DFT results

At the r2SCAN meta-GGA level, Cl on O's site in amorphous In-Ga-Zn oxide (In:Ga:Zn = 1:4:1) (charge -1, as a chloride ion, with two electrons trapped near it, with Cl bonded to Ga at 2.50 Å, In at 2.72 Å, Zn at 2.81 Å) (remark: a learned potential made the glass) shows a highest harmonic LVM wavenumber of the defect in a rigid host of 230 cm-1 and a Bader partial charge on that chlorine of -0.68 e.

According to r2SCAN+rVV10//rev-vdW-DF2, the TiSi2(131) surface step CH2C(ad) → CHC(ad) + H(ad) (Strukturbericht C54, Si/Ti-terminated, cell edges a < b < c) (remark: not checked against measurements) has a reaction energy relative to isolated adsorbed species, without coadsorbate interactions of 0.53 eV.

According to scalar-relativistic LDA, an isolated neutral Se–La atom pair (lowest electronic state found, relative to the separated-atom limit) (remark: not checked against measurements) has a pair potential V(r) at r = 2.2 Å of -5.641 eV.

According to HSE06 + Boltzmann transport with a constant mean free path, spinel CuRh2S4 (space group Fd-3m) (at the r2SCAN equilibrium geometry) (remark: the same calculation in r2SCAN missed its lab check; the mean Hall coefficient's sign depends on the scattering that is assumed) has a weak-field ordinary Hall coefficient at 295 K of -3.08 ×10⁻¹⁰ m³/C.

At the ωB97M-V//PBE0-D3(BJ) level, the gas-phase reaction InH2(NEt2) → InH2(NHEt) + C2H4 (remark: not checked against measurements) shows a ΔH^‡(298 K), single step of 273.8 kJ/mol, a one-step free-energy barrier, ΔG‡, at T = 298 K and p = 1 bar of 273 kJ/mol, a one-step free-energy barrier, ΔG‡, at T = 500 K and p = 1 bar of 273 kJ/mol and a one-step free-energy barrier, ΔG‡, at T = 700 K and p = 1 bar of 272 kJ/mol.

At the r2SCAN meta-GGA level, an In atom (bonded to 5 O and 1 H; to 6 O without the defect; 2.01 Å from the defect) at interstitial H (charge -1; as H on metal; nearest metals Zn at 1.8 Å, In at 2.0 Å, In at 2.4 Å, Ga at 2.7 Å and Ga at 2.7 Å) in amorphous InGaZnO4 (cooled at 3 K/ps) (remark: such values missed their lab check, which had only other elements; a learned potential made the glass; usually not the lowest form at this charge) shows a ¹¹⁵In nuclear quadrupole coupling constant (C_Q) of -209 MHz and an asymmetry parameter η of the electric field gradient tensor of 0.23.

At the r2SCAN meta-GGA level, an O atom (bonded to 2 In and 1 Ga at 1.84 to 2.18 Å) in amorphous InGaZnO_x (In/Ga/Zn molar ratio 3/1/2) (no defects, quench #2) (remark: such values missed their lab check; a learned potential made the glass) shows a nuclear quadrupole coupling constant C_Q of ¹⁷O of 4.48 MHz and an asymmetry parameter η of the electric field gradient tensor of 0.35.

At the r2SCAN+rVV10//rev-vdW-DF2 level, scission of surface-bound CH3NH2 into surface-bound CH3 and NH2 on Mo(110) (remark: the same calculation in rev-vdW-DF2 missed its lab check; a lower path, on which other bonds change too, may exist; probably too high; only an estimate, as no saddle converged) shows an activation energy from the adsorbed reactant of 1.45 eV and a saddle-point energy with respect to the gaseous reactant of 0.06 eV.

According to transition-state theory on rev-vdW-DF2//r2SCAN+rVV10, the reaction H2O(g) → OH* + H* (dissociative adsorption; OH goes to the In rest atom and H to the In adatom) at an adatom and the nearest rest atom (bare In and bare In) on clean (2×2)-reconstructed InN(0001) with indium adatoms (A = 1.30 nm² per surface cell) (remark: r2SCAN+rVV10 missed its lab check on barriers; its electronic state is in doubt) has a lg(r/s⁻¹) per free surface site, gas → TS, 1 Torr, 400 °C of 2.6, a lg(r/s⁻¹) per free surface site, gas → TS, 1 Torr, 550 °C of 2.6 and a lg(r/s⁻¹) per free surface site, gas → TS, 1 Torr, 700 °C of 2.6.

According to harmonic transition-state theory on RPBE//rev-vdW-DF2, WOI(ads) → WI(ads) + O(ads) on the W(110) surface has a log10 k_fwd (s⁻¹) at 200 °C of 1.2, a log10 k_fwd (s⁻¹) at 300 °C of 3.1 and a log10 k_fwd (s⁻¹) at 400 °C of 4.5.

At the ωB97M(2)//PBE0-D3(BJ) level, the gas-phase reaction Pt(triaz)2 → Pt(triaz) + triaz (triaz: 1,3-diisopropyltriazenido) (remark: not checked against measurements) shows a bond-breaking enthalpy at 298 K of 468.5 kJ/mol.

At the PBEsol on r2SCAN geometries level, slip by 1/2[1-10] on (111) in AlAs (space group F-43m) (in the shuffle set) (remark: not checked against measurements) shows an unstable stacking-fault energy, also relaxed sideways of 912 mJ/m².

At the r2SCAN meta-GGA level, Mg segregated to the Σ11 (113)[1-10] symmetric tilt GB in face-centred cubic Ir (occupying Ir lattice sites, 8.16 solutes per nm²) shows a minimum Mg-Mg internuclear distance of 2.72 Å, a closest Mg-Ir approach of 2.76 Å, a net atomic charge of the Mg solute from Bader analysis of 1.62 e and a change in grain boundary normal expansion with respect to the clean boundary of 0.06 Å.

At the r2SCAN + harmonic transition-state theory level, an added boron atom in amorphous MoN (neglecting quantum-mechanical tunneling, mean for the set of cells) (remark: not checked against measurements; the chain of hops may not join up in DFT; for H in metallic glasses such barriers are mostly above the measured ones; a learned potential made the glass; may be off by several orders of magnitude) shows a log10 of the diffusion coefficient in m²/s at 25 °C of -52.2, a log10 of the diffusion coefficient in m²/s at 100 °C of -43.0 and a log10 of the diffusion coefficient in m²/s at 400 °C of -26.8.

According to PBE0-D3(BJ), gaseous [Y(tBu)3]2 has a shortest Y–C bond distance between the central atom and a ligand of 2.383 Å, a longest Y–C distance from central atom to ligand of 2.620 Å, a central Y atomic charge from intrinsic atomic orbitals of 1.04 e, a QTAIM charge on the central Y of 1.91 e and a central atom–central atom distance of 3.398 Å.

According to r2SCAN on HSE06 geometries, interstitial zinc in Si (charge +1, spin 1/2, about Td symmetry, nucleus: Si with 4 Si at 2.35 to 2.36 Å, 4.72 Å from the atom with the most spin, mean of 4 alike) (remark: probably depends on the cell's size; the isotropic part lacks core polarization) has a ²⁹Si isotropic hf coupling (Axx + Ayy + Azz)/3 of -15.7 MHz and a ²⁹Si anisotropic hyperfine parameter b (with A∥ = a + 2b) of -0.31 MHz.

According to transition-state theory on rev-vdW-DF2//r2SCAN+rVV10, the reaction TiCl4 → TiCl3* + Cl* at a full inhibitor layer of (dimethylamino)trimethylsilane (bound by SiMe3(NMe2) → SiC5H14N* + ½ H2; 1.9 per nm²), less one molecule per cell, on clean Ru(0001) (1.57 nm² slab cell, gas phase at 10 Pa) (remark: not checked against measurements; an unconfirmed saddle; the product can fall back, so it assumes a further step that takes 1 s; with estimated vibrations) has a log10(net TOF / s⁻¹) at 150 °C, without competing reactions of -5.1, a log10(net TOF / s⁻¹) at 250 °C, without competing reactions of -3.9 and a log10(net TOF / s⁻¹) at 350 °C, without competing reactions of -3.1.

According to optB88-vdW//rev-vdW-DF2, CH3C(O)N(ads) → CH2C(O)N(ads) + H(ads) on the Cu(111) surface (remark: the same calculation in rev-vdW-DF2 missed its lab check) has an activation energy from the adsorbed reactant of 1.93 eV.

According to HSE06 hybrid DFT, CaAg (space group Cmcm) (remark: not checked against measurements) has a G/A (ballistic) across (111) of 0.572 ×10¹⁵ S/m² and an orientation-averaged ballistic conductance per unit area of 0.550 ×10¹⁵ S/m².

According to r2SCAN meta-GGA, vacant N site near the boundary between Al2O3 and Al0.25Ga0.75N(0001) (in Al0.25Ga0.75N, 1.5 Å from interface 1 on its Ga face (0001) facing Al2O3, bonded to 1 Al and 3 Ga) (remark: one site in one model; shallow levels aren't counted; the defect moves or rebonds away from this site) has a most stable defect charge state with the Fermi energy at the valence-band maximum of Al0.25Ga0.75N of 3 e and an equilibrium charge state with EF at the conduction band edge of Al0.25Ga0.75N of 1 e.

According to r2SCAN meta-GGA, polar orthorhombic (Pca21) HfO2 with Si on 6.25% of the cation sites ((111) film at -1% biaxial strain, one quasi-random Hf30Si2O64 cell, uniform polarization reversal with the polar and spacer layers swapping roles) (remark: not checked against measurements) has an energy of the switched state relative to the initial state, with the dopant sites unchanged of 0.0 meV per formula unit and a c-axis spontaneous polarization, half the polarization change on switching of 36.1 μC cm⁻².

At the r2SCAN-D4//ωB97X-D3(BJ) level, the gas-phase dissociation InBr3(NCMe) → InBr2(NCMe) + Br (NCMe: acetonitrile) (remark: not checked against measurements) shows a bond dissociation energy D_0 of 3.38 eV.

At the r2SCAN+rVV10 level, a stack of MoS2, WS2 and WS2 (bottom to top) in AbA BcB CbC stacking (sites lettered from the bottom, anions in capitals, strained to a common lattice) (remark: not checked against measurements) shows a lattice parameter of 3.173 Å, a biaxial strain in the MoS2 layer of 0.05 %, a biaxial strain in the WS2 layer of -0.02 %, a per-interface interlayer cohesive energy of 22.14 meV Å⁻², a change in electrostatic potential from the bottom vacuum to the top vacuum of -22.6 mV and an out-of-plane polarization P_2D (positive upward) of -0.200 pC/m.

According to HSE06 hybrid DFT, O on As's site next to a vacancy of Ga in zinc-blende GaAs (space group F-43m) (charge -1, spin 1/2, about Cs symmetry, nucleus: As with 4 Ga at 2.45 to 2.47 Å, 4.16 Å from the atom with the most spin, mean of 2 alike, the lower in isotropic coupling's size of 2 such) (remark: the isotropic part lacks core polarization; in a test radical the isotropic part was over 25% off the all-electron value) has an A_iso(⁷⁵As) of 6.57 MHz and a ⁷⁵As anisotropic hyperfine constant b (A∥ = a + 2b) of 8.48 MHz.

At the RPBE level, Au self-diffusion along the Σ5 (310)[001] symmetrical tilt grain boundary in face-centred cubic Au (remark: the same calculation in r2SCAN missed its lab check; may depend on the cell's width) shows an activation energy Q for diffusion parallel to [1-30], incl. any defect formation of 0.43 eV and an activation energy in the easiest direction minus the bulk value of -0.44 eV.

At the r2SCAN + transition-state theory level, V_O in amorphous In-Ga-Zn-O (In:Ga:Zn = 1:1:2 at. ratio) (structure 8, 162 atoms per cell) (remark: a learned potential made the glass; not checked against measurements; corrected for the glass's own relaxation) shows a log₁₀ Dq (cm² s⁻¹), q = +2, at 100 °C of -15.0, a log₁₀ Dq (cm² s⁻¹), q = +2, at 200 °C of -12.3, a log₁₀ Dq (cm² s⁻¹), q = +2, at 300 °C of -10.5 and a log₁₀ Dq (cm² s⁻¹), q = +2, at 400 °C of -9.3.

According to r2SCAN meta-GGA, an O atom (neighbours In at 2.10 Å (which has 5 O), In at 2.11 Å (5 O), In at 2.17 Å (6 O); H at 2.09 Å; 2.09 Å from the defect) at interstitial H (charge 0; as H on metal; nearest metals Zn at 1.8 Å, Ga at 2.6 Å, Zn at 2.8 Å, In at 2.8 Å and In at 3.1 Å) in amorphous InGaZnO_x (In/Ga/Zn molar ratio 4/2/3) (remark: a learned potential made the glass; the structure isn't a minimum in HSE06; this form is never the stable one in HSE06) has a spin-up minus spin-down s-electron count in the atomic PAW sphere of 0.006 electrons and a p-projected spin density integrated over the atomic PAW sphere of 0.084 electrons.

According to transition-state theory on HSE06-D3(BJ)//r2SCAN+rVV10, the etch step (*O)3SiH + HF(g) → (*O)2SiHF + *OH (HF breaking the Si-O back bond) on α-cristobalite SiO2(101) with 4.9 Si-H per nm² (1.63 nm² cell) (remark: r2SCAN+rVV10 missed its lab check on barriers) has a common logarithm of the rate in s⁻¹ per empty site for crossing the barrier from the gas at 1 Torr and 25 °C of -12.9, a common logarithm of the rate in s⁻¹ per empty site for crossing the barrier from the gas at 1 Torr and 250 °C of -6.3, a common logarithm of the rate in s⁻¹ per empty site for crossing the barrier from the gas at 1 Torr and 600 °C of -2.7, a log10 of the rate constant in s⁻¹ for reaction from the adsorbed state at 25 °C of -7.3 and a log10 of the rate constant in s⁻¹ for reaction from the adsorbed state at 250 °C of 0.9.

At the LDA on PBEsol geometries level, Al randomly substituted for Ti in Al-Ti compound Al3Ti (space group I4/mmm) (3.1 point defects per 100 sites of the D0₂₂ lattice, corresponding to 12% of the titanium sites) shows a DOS at EF of 0.45 states/(eV atom).

According to HSE06 ΔSCF on r2SCAN geometries, P on Si's site next to a vacancy of Si in 4H-SiC (space group P63mc) (4H polytype, charge -3, on the Si site with 4 C at 1.88 to 1.89 Å and the Si site with 4 C at 1.89 to 1.90 Å, atom: P with 4 C at 1.69 to 1.85 Å, part of the defect) (remark: such values missed their lab check, which had only other elements) has a P 2p core-level binding energy shift relative to substitutional P on the Si site in charge state +1 of -2.00 eV.

At the ωB97M-V/SMD//B3LYP-D4 level, the Si-C hydrolysis step in acidic wet etching of low-k OSG (modeled by the Si(CH3)3-CH3 cluster) with aqueous H3O⁺ (3 additional explicit water molecules, 1 M etchant, dissociative pathway) (remark: this method missed its lab check; the change with temperature is unreliable; probably too high, as the hydronium must stay beside the bond) shows a Gibbs free energy barrier at 80 °C (largest rise from the reactants or any preceding minimum) of 165.2 kJ/mol, a log10 k (Eyring, per bond, k in s⁻¹, 80 °C, 1 M etchant) of -11.6, a Gibbs free energy barrier at 160 °C (largest rise from the reactants or any preceding minimum) of 178.7 kJ/mol and a log10 k (Eyring, per bond, k in s⁻¹, 160 °C, 1 M etchant) of -8.6.

At the scalar-relativistic r2SCAN level, an isolated pair of neutral Ba and Pb atoms (lowest electronic state found, the interaction energy over the bare nuclei's repulsion) (remark: not checked against measurements; lacks spin-orbit coupling, which matters here) shows an interatomic screening function at 1.2 Å separation of 0.00308, an interatomic screening function at 1.3 Å separation of 0.00227, an interatomic screening function at 1.4 Å separation of 0.00169, an interatomic screening function at 1.5 Å separation of 0.00127, an interatomic screening function at 1.6 Å separation of 0.000943 and an interatomic screening function at 1.8 Å separation of 0.000509.